Compound & Symmetry & Functional & Debye temperature from elastic wave velocities [K] \\
\hline
Ti$_{2}$Zn$_{5}$Rh & I4/mmm, No. 139 & PET-OMAD-S (machine-learned potential) & 311.7 \\